When BaCaHgP2 (Cmc21, orthorhombic) is calculated with LC-ωPBE, the calculated E_gap is 5.41 eV.
When AuF6Rb2Rh (Fm-3m, cubic) (fixed Rb2AgRhF6 cell) is calculated with GGA-PBEsol, the CBM effective mass is 0.68 m₀.